Calculated properties

compound & symmetry & system & functional & remark & result \\
\hline
m-hafnia & - & Ta interstitial, in the growth that favours it most, with chemical potentials relative to the elements of 0 eV for Ta & r2SCAN with HSE06 band edges & a lower state may be missing; an unsure finite-size correction; not checked against measurements & formation energy at the VBM for charge state +5 -10.44 eV; formation energy at the VBM for charge state +4 -8.27 eV; formation energy at the VBM for charge state +3 -5.30 eV; E_form (E_F at midgap) 3.09 eV \\
Al7BN8 & Cm & Ga on Al's site, an ordered alloy, on the 4b site with 4 N neighbours at a mean 1.90 Å, in the growth that favours it most, with chemical potentials relative to the elements of 0 eV for Ga and -1.96 eV for Al & r2SCAN with HSE06 band edges & the host itself is unstable; the chemical potentials are unsure; not checked against measurements & formation energy at the VBM for charge state +2 -1.41 eV; formation energy at the VBM for charge state +1 -0.76 eV; formation energy at the VBM for charge state 0 -0.04 eV; E_form (E_F at midgap) -0.04 eV \\
HZO & P-1 & W interstitial, an ordered alloy, with the pure elements as reservoirs & HSE06 & a lower state may be missing; a hybrid suits this metal reservoir poorly; not checked against measurements & formation energy at the VBM for charge state +1 2.86 eV; formation energy at the VBM for charge state 0 7.16 eV \\
CuAu-I AlAs₂Ga & - & Sc atom occupying an Al lattice site, an ordered alloy, in the growth that favours it most, with chemical potentials relative to the elements of -2.29 eV for Sc and -0.34 eV for Al & r2SCAN with HSE06 band edges & not converged with the cell's size; not checked against measurements & formation energy at the VBM for charge state -1 3.72 eV \\
B3 aluminum arsenide & - & Ag atom occupying an Al lattice site, in the growth that favours it most, with chemical potentials relative to the elements of 0 eV for Ag and -1.25 eV for Al & r2SCAN with HSE06 band edges & not checked against measurements & formation energy at the VBM for charge state 0 1.93 eV; formation energy at the VBM for charge state -2 4.01 eV \\
cubic cerium dioxide & - & Mg interstitial, in the growth that favours it most, with chemical potentials relative to the elements of -2.66 eV for Mg & r2SCAN with HSE06 band edges & a lower state may be missing; not checked against measurements & formation energy at the VBM for charge state +2 -2.58 eV; E_form (E_F at midgap) 1.04 eV \\
cubic Sc2O3 & Ia-3 & Cu on Sc's site, on the 8a site with 6 O neighbours at a mean 2.12 Å, with the pure elements as reservoirs & HSE06 & a hybrid suits this metal reservoir poorly; not checked against measurements & formation energy at the VBM for charge state -2 14.88 eV \\
cubic diamond (carbon) & - & Al on a lattice site, in the growth that favours it most, with chemical potentials relative to the elements of -0.47 eV for Al and 0.12 eV for C & r2SCAN with HSE06 band edges & not converged with the cell's size; not checked against measurements & formation energy at the VBM for charge state +1 7.98 eV; formation energy at the VBM for charge state 0 8.42 eV; formation energy at the VBM for charge state -1 9.66 eV; E_form (E_F at midgap) 7.01 eV \\
wurtzite indium nitride & P6₃mc & Cr atom occupying an In lattice site, with chemical potentials relative to the elements of -1.55 eV for Cr and 0 eV for In & r2SCAN with HSE06 band edges & an unsure finite-size correction; not checked against measurements & formation energy at the VBM for charge state +3 -1.31 eV; formation energy at the VBM for charge state +2 -0.89 eV; formation energy at the VBM for charge state +1 -0.39 eV; E_form (E_F at midgap) -0.29 eV \\
BN & F-43m & interstitial Al, in the growth that favours it most, with chemical potentials relative to the elements of -0.63 eV for Al & r2SCAN with HSE06 band edges & a lower state may be missing; the guest may have taken a host atom's site; an unsure finite-size correction; not checked against measurements & formation energy at the VBM for charge state +3 5.43 eV \\
diamond cubic Si & Fd-3m & interstitial Co, in the growth that favours it most, with chemical potentials relative to the elements of -1.23 eV for Co & r2SCAN with HSE06 band edges & a lower state may be missing & formation energy at the VBM for charge state +1 1.93 eV; formation energy at the VBM for charge state 0 2.72 eV; formation energy at the VBM for charge state -1 3.79 eV; E_form (E_F at midgap) 2.50 eV \\
rhombohedral BaTiO3 & R3m & C on O's site, in the growth that favours it most, with chemical potentials relative to the elements of 0 eV for C and -4.56 eV for O & r2SCAN with HSE06 band edges & not checked against measurements & formation energy at the VBM for charge state +4 -7.05 eV; formation energy at the VBM for charge state +3 -4.05 eV; formation energy at the VBM for charge state +2 -1.86 eV; formation energy at the VBM for charge state +1 0.65 eV; formation energy at the VBM for charge state 0 3.03 eV; formation energy at the VBM for charge state -1 5.76 eV \\
GeSi₃ & P-4m2 & Ca atom occupying a Ge lattice site, an ordered alloy, in the growth that favours it most, with chemical potentials relative to the elements of -1.65 eV for Ca and 0 eV for Ge & r2SCAN with HSE06 band edges & not converged with the cell's size; not checked against measurements & formation energy at the VBM for charge state +1 4.40 eV; formation energy at the VBM for charge state -1 5.08 eV; formation energy at the VBM for charge state -2 5.91 eV \\
zinc-blende boron arsenide & - & Cl interstitial, in the growth that favours it most, with chemical potentials relative to the elements of -1.41 eV for Cl & r2SCAN with HSE06 band edges & a lower state may be missing; not converged with the cell's size; not checked against measurements & formation energy at the VBM for charge state -1 9.25 eV \\
zircon-type hafnium silicate & - & Ru interstitial, in the growth that favours it most, with chemical potentials relative to the elements of 0 eV for Ru & r2SCAN with HSE06 band edges & a lower state may be missing; the defect may not keep this charge in a larger cell; an unsure finite-size correction; not checked against measurements & formation energy at the VBM for charge state +6 -2.60 eV; formation energy at the VBM for charge state +5 -3.45 eV \\
β-silicon carbide & - & Gd atom occupying a C lattice site, in the growth that favours it most, with chemical potentials relative to the elements of -1.19 eV for Gd and 0 eV for C & r2SCAN with HSE06 band edges & not converged with the cell's size; an unsure finite-size correction; the guest's 4f shell is frozen; not checked against measurements & formation energy at the VBM for charge state +4 6.66 eV; formation energy at the VBM for charge state +3 7.01 eV \\
ferroelectric lithium niobate & R3c & As interstitial, with the pure elements as reservoirs & HSE06 & a lower state may be missing; not checked against measurements & formation energy at the VBM for charge state -1 9.70 eV \\
macedonite (PTO) & - & Ga atom occupying a Ti lattice site, in the growth that favours it most, with chemical potentials relative to the elements of -3.57 eV for Ga and -8.05 eV for Ti & r2SCAN with HSE06 band edges & not checked against measurements & formation energy at the VBM for charge state -1 1.44 eV; E_form (E_F at midgap) -0.09 eV \\
α-quartz germania & P3₁21 & Ti interstitial, in the growth that favours it most, with chemical potentials relative to the elements of -4.72 eV for Ti & r2SCAN with HSE06 band edges & a lower state may be missing; not checked against measurements & formation energy at the VBM for charge state +2 -4.44 eV; formation energy at the VBM for charge state +1 -0.63 eV; formation energy at the VBM for charge state 0 3.18 eV; E_form (E_F at midgap) 1.05 eV \\
Cu2O & Pn-3m & Cr on Cu's site, in the growth that favours it most, with chemical potentials relative to the elements of -3.96 eV for Cr and 0 eV for Cu & r2SCAN with HSE06 band edges & not checked against measurements & formation energy at the VBM for charge state +1 2.56 eV; formation energy at the VBM for charge state 0 3.57 eV; E_form (E_F at midgap) 3.57 eV \\
orthorhombic germanium selenide & - & Ru interstitial, in the growth that favours it most, with chemical potentials relative to the elements of -0.87 eV for Ru & r2SCAN+rVV10 with HSE06 band edges & a lower state may be missing; not checked against measurements & formation energy at the VBM for charge state +2 1.12 eV; formation energy at the VBM for charge state +1 1.65 eV; formation energy at the VBM for charge state 0 2.17 eV; formation energy at the VBM for charge state -1 2.94 eV; formation energy at the VBM for charge state -2 3.79 eV; E_form (E_F at midgap) 2.17 eV \\
ferroelectric orthorhombic zirconium dioxide & - & Ir atom occupying a Zr lattice site, with the pure elements as reservoirs & HSE06 & a hybrid suits this metal reservoir poorly; not checked against measurements & formation energy at the VBM for charge state -1 12.56 eV; formation energy at the VBM for charge state -3 20.41 eV \\
zinc-blende InP & F-43m & C on P's site, in the growth that favours it most, with chemical potentials relative to the elements of 0 eV for C and -0.71 eV for P & r2SCAN+rVV10 with HSE06 band edges + a hydrogenic model with r2SCAN's band mass & not checked against measurements & formation energy at the VBM for charge state 0 3.07 eV \\
alpha-gallium(III) oxide & R-3c & Cl interstitial, in the growth that favours it most, with chemical potentials relative to the elements of -1.2 eV for Cl & r2SCAN with HSE06 band edges & a lower state may be missing; the guest may have taken a host atom's site; not checked against measurements & formation energy at the VBM for charge state -1 11.19 eV \\
rhombohedral yttrium oxyfluoride & - & P atom occupying a F lattice site, with the pure elements as reservoirs & HSE06 & not checked against measurements & formation energy at the VBM for charge state -2 18.07 eV \\
3C-gallium phosphide & - & N atom occupying a P lattice site, in the growth that favours it most, with chemical potentials relative to the elements of -1.3 eV for N and -1.05 eV for P & r2SCAN with HSE06 band edges & the defect may not keep this charge in a larger cell; not checked against measurements & formation energy at the VBM for charge state -2 6.26 eV \\
zirconium silicate & I4₁/amd & Al atom occupying a Si lattice site, in the growth that favours it most, with chemical potentials relative to the elements of -6.62 eV for Al and -7.11 eV for Si & r2SCAN with HSE06 band edges + a polaron self-interaction correction & not checked against measurements & formation energy at the VBM for charge state 0 2.35 eV \\
hexagonal lanthana & P-3m1 & B interstitial, in the growth that favours it most, with chemical potentials relative to the elements of -0.4 eV for B & r2SCAN with HSE06 band edges & a lower state may be missing; not checked against measurements & formation energy at the VBM for charge state +3 -8.10 eV; formation energy at the VBM for charge state +1 0.07 eV; formation energy at the VBM for charge state 0 3.99 eV; formation energy at the VBM for charge state -1 7.91 eV; formation energy at the VBM for charge state -2 12.39 eV; formation energy at the VBM for charge state -3 16.54 eV \\
wurtzite beryllium oxide & - & As atom occupying an O lattice site, with the pure elements as reservoirs & HSE06 & an unsure finite-size correction; not checked against measurements & formation energy at the VBM for charge state +5 -0.62 eV \\
sinoite (disilicon dinitride oxide) & - & K atom occupying a Si lattice site, in the growth that favours it most, with chemical potentials relative to the elements of -1.05 eV for K and -1.6 eV for Si & r2SCAN with HSE06 band edges & not converged with the cell's size; an unsure finite-size correction; not checked against measurements & formation energy at the VBM for charge state +3 7.91 eV; formation energy at the VBM for charge state -3 18.27 eV \\
α-quartz silica & - & Zr atom occupying a Si lattice site, in the growth that favours it most, with chemical potentials relative to the elements of -2.43 eV for Zr and 0 eV for Si & r2SCAN with HSE06 band edges + a polaron self-interaction correction & not converged with the cell's size; not checked against measurements & formation energy at the VBM for charge state +1 0.85 eV \\
zinc-blende indium arsenide & F-43m & Sr atom occupying an In lattice site, in the growth that favours it most, with chemical potentials relative to the elements of -2.61 eV for Sr and -0.61 eV for In & r2SCAN+rVV10 with HSE06 band edges & not converged with the cell's size; not checked against measurements & formation energy at the VBM for charge state +1 2.39 eV \\